First-principles data

MnGeCl6 [No. 146] was studied in PET-OMat-S (machine-learned potential) (remark: doubtful: it includes the strain energy of another functional's geometry), where its formation energy from the elements equals -1.1 eV atom⁻¹.
Within PBE+D3(BJ), a (0001)-oriented InGaO3 surface [No. 148] (film thickness 9.4 Å) is found to have an ionization potential of 6.5 eV.
a (100)-oriented HZO surface [No. 4] (film thickness 10.1 Å) was studied in DFT (PBE), where its electron affinity equals 3.9 eV.
Mg2ZnCd5O8 [No. 8] was studied in DFT (PBEsol), where its hole effective mass (harmonic mean over directions) equals 0.426 mₑ and its MgZn3O4–MgCd3O4 mixing energy (Cmc21 endmembers as reference) equals 5.556 meV/atom.
Within DFT-LDA, SnSe2 [Fdd2] is found to have a hole effective mass (harmonic mean over directions) of 0.285 mₑ.
Within r2SCAN+D3(BJ), a free-standing 2D crystal of In4Se3S [No. 8] (number of layers: 1) (remark: doubtful) is found to have an electron affinity of 4.2 eV.
A neutral Si vacancy (next to 5 Pd and 4 Pt) in PtPdSi [Amm2] (36-atom cell, from the pure elements) was studied in r2SCAN+rVV10 (remark: doubtful: it includes the strain energy of another functional's geometry), where its energy of formation equals 2.6 eV.
Within DFT (PBEsol), lead-site gallium in A15 Nb3Pb (1/8 substitution) is found to have a ΔE_sub of -1.0 eV.
Within DFT (PBE), Si3Ge3N8 [No. 6] is found to have a calculated largest Eg near the Fermi energy of 3.187 eV and a calculated energy separation between the highest filled and lowest empty states of 3.187 eV.
Within HSE06@PBE, the (0001) surface of hexagonal La2O3 [P-3m1] (6.2 Å film) is found to have an ionization potential of 6.7 eV.
a (11-20)-oriented Cd5S3Se2 surface [No. 160] (film thickness 4.2 Å) was studied in DFT (PBE), where its electron affinity equals 3.8 eV.
a (11-20)-oriented GaAlPSb surface [No. 156] (film thickness 8.3 Å) was studied in revPBE, where its calculated direct band gap equals 1.249 eV.